* Mg4La4CdAg3In4 (P-43m, No. 215): GAM formation energy -0.3 eV/atom
* MgPt2Al (P4/mmm, No. 123), +1% [001] uniaxial strain: PBEsol volume 15 Å³/atom
* CdSiO3 (R-3): r²SCAN formation energy -2.2 eV/atom; vs experimental value: CdSiO3 (phase not stated): formation enthalpy = -1189 kJ/mol (298 K)
* CBr4 (C2/c, No. 15), external pressure of 8 GPa: MACE-MPA-0+D3(BJ) (machine-learned potential) volume 23 Å³/atom